First-principles data

Calculations on orthorhombic Nb8MoRh7 in Fmmm (close pair) with HISS yield a density of states within about 0.4 eV of the Fermi energy of 0.677 states/eV per atom.
With rev-vdW-DF2, we obtain for P_Se (site 4 of 6) in trigonal Pt5Se6Te4 in P3m1 (1 in 18) a density of states within about 0.4 eV of the Fermi energy of 0.289 states/eV per atom.
Calculations on tetragonal Ba3Ga2 in P4/mbm with LDA yield a density of states within about 0.4 eV of the Fermi energy of 1.199 states/eV per atom.
With HSE06, we obtain for C substituting for N (site 5 of 8) in W2Mo5CrN8 in P3m1 (12.5% C) a density of states within about 0.4 eV of the Fermi energy of 0.332 states/eV per atom.
Calculations on neutral Ru_B in cubic TaRu3B in Pm-3m (40-atom cell) with HSE06 yield a density of states within about 0.4 eV of the Fermi energy of 0.302 states/eV per atom.
With HISS, we obtain for Au_Pd in orthorhombic YScPd in Pnma (1 in 8) a density of states within about 0.4 eV of the Fermi energy of 0.801 states/eV per atom.
With HSE06, we obtain for tetragonal Ti2ZnSn in P4/mmm a density of states within about 0.4 eV of the Fermi energy of 0.514 states/eV per atom.
With BEEF-vdW, we obtain for TiWCu in P4/nmm a density of states within about 0.4 eV of the Fermi energy of 0.585 states/eV per atom.
Calculations on Pd_Mn in cubic MnCo2Sn in Fm-3m (1 in 8) with optPBE-vdW yield a density of states within about 0.4 eV of the Fermi energy of 0.491 states/eV per atom, a spin polarization near E_F of 18.20 %, a total spin moment m_s of the cell of 38.9 Bohr magnetons and a highest spin magnetic moment among all atomic sites of 3.211 Bohr magnetons.
With r²SCAN, we obtain for neutral Cu_In (site 1 of 3) in monoclinic Pd6CuIn5 in C2/m (24-atom cell) a density of states within about 0.4 eV of the Fermi energy of 0.363 states/eV per atom.
Calculations on S_Se (site 3 of 7) in triclinic Nb2W2Se7Te in P1 (1 in 14) with HSE03 yield a density of states within about 0.4 eV of the Fermi energy of 0.392 states/eV per atom.
With LAK, we obtain for Ag_Ru in modified-fluorite RuO2 (1 in 8) a density of states within about 0.4 eV of the Fermi energy of 0.548 states/eV per atom.
With SOGGA, we obtain for tetragonal Mg2NiIn8 in P4/mmm a density of states within about 0.4 eV of the Fermi energy of 0.421 states/eV per atom.
With r²SCAN+rVV10, we obtain for tetragonal SrNi4Cu8 in I4/mmm a density of states within about 0.4 eV of the Fermi energy of 0.593 states/eV per atom.
Calculations on K substituting for Sr in SrMgPdZn in R3m (1 in 13) with r²SCAN+SOC yield a density of states within about 0.4 eV of the Fermi energy of 0.468 states/eV per atom.
Calculations on Pd_Mn in L12 MnPt3 (1 in 8) with PBEsol yield a density of states within about 0.4 eV of the Fermi energy of 0.999 states/eV per atom, a spin polarization near E_F of 28.87 %, a total spin moment m_s of the cell of 28.89 Bohr magnetons and a highest spin magnetic moment among all atomic sites of 3.778 Bohr magnetons.
With PBEsol, we obtain for monoclinic Cd4SSe3 in C2/m (remark: doubtful: it relaxed to a cell whose proportions differ from the given one's by over 8%) a density of states within about 0.4 eV of the Fermi energy of 0.295 states/eV per atom.
Calculations on monoclinic NbTe3 in P21/m with r²SCAN+D3(BJ) yield a density of states within about 0.4 eV of the Fermi energy of 0.449 states/eV per atom.
Calculations on neutral Se_I in rhombohedral Mo3Se3I in R-3 (28-atom cell) with LDA yield a density of states within about 0.4 eV of the Fermi energy of 0.553 states/eV per atom.
With r²SCAN, we obtain for neutral Si_Pd in tetragonal Ti2PdSi2 in P4/mbm (30-atom cell) a density of states within about 0.4 eV of the Fermi energy of 0.573 states/eV per atom.
With r²SCAN+rVV10, we obtain for Li_Al in D0c Pt3Al (1 in 8) (remark: doubtful: the cell's symmetry or starting geometry may have kept it from a lower structure) a density of states within about 0.4 eV of the Fermi energy of 0.591 states/eV per atom.
Calculations on rhombohedral La3Ag2Al7 in R-3m with HSE06 yield a density of states within about 0.4 eV of the Fermi energy of 0.331 states/eV per atom.
With r²SCAN, we obtain for As substituting for Sb (site 1 of 3) in Sr2Ni3AuSb4 in C222 (1 in 12) a density of states within about 0.4 eV of the Fermi energy of 0.481 states/eV per atom.
With PBEsol, we obtain for orthorhombic Ag4Al3 in Immm a density of states within about 0.4 eV of the Fermi energy of 0.274 states/eV per atom.